Calculated properties

SiCl4 adsorbed on fluorinated anatase TiO2(001), with 4.7 terminal F per nm², coverage 0.78 per nm², intact by r²SCAN+rVV10 (remark: the real surface's reconstruction is left out) -> shortest Cl(adsorbate)-Ti(surface) bond length 2.42 angstrom, shortest Si(adsorbate)-O(surface) bond length 1.66 angstrom, largest Si-Cl bond length change, adsorbed minus free molecule 0.269 angstrom
atomic Cl adsorbed on bare TiN(111), ending in Ti, adsorbate surface density 1.08 × 10¹⁸ m⁻² by vdW-DF2 -> shortest Cl(adsorbate)-Ti(surface) bond length 2.57 angstrom
adsorbed SiBrCl on Si–Ti-terminated C54-TiSi2(131) (lattice constants ordered a < b < c) by rev-vdW-DF2 (remark: some starts fell apart, so it may be short-lived) -> shortest adsorbate-to-substrate Cl–Ti bond distance 2.48 angstrom, nearest-neighbour distance from adsorbate Si to surface Si 2.33 angstrom, shortest adsorbate-to-substrate Si–Ti bond distance 2.75 angstrom, shortest adsorbate-to-substrate Br–Ti bond distance 2.66 angstrom, internal Cl-Si bond length of the adsorbate 2.33 angstrom, internal Si-Br bond length of the adsorbate 2.50 angstrom